Simulation summary

3C-gallium monophosphide, Ga self-interstitial (Ga_{i}), charge +3, atom: P with 5 Ga at 2.38 to 2.53 Å, 2.4 Å from the defect
functional: HSE06 ΔSCF on r2SCAN geometries
remark: such values missed their lab check, which had only other elements; one k-point can split like atoms by about 0.3 eV
core-level P 2p binding-energy shift (relative to the perfect crystal): 1.23 eV

4H-SiC (P63mc), Ge on Si's site next to P on Si's site, 4H polytype, charge +1, on the Si site with 4 C at 1.89 to 1.90 Å and the Si site with 4 C at 1.88 to 1.89 Å, atom: P with 4 C at 1.81 to 1.82 Å, part of the defect
functional: HSE06 ΔSCF on r2SCAN geometries
remark: such values missed their lab check, which had only other elements
core-level P 2p binding-energy shift (relative to P on Si's site at charge +1): -0.02 eV

hafnium(IV) silicate (I41/amd, #141), P–Si defect pair (PSi–SiHf), charge -1, atom: P with 4 O at 1.50 to 1.56 Å, part of the defect
functional: HSE06 ΔSCF on r2SCAN geometries
remark: such values missed their lab check, which had only other elements
core-level P 2p binding-energy shift (relative to P on Si's site at charge +1): -1.11 eV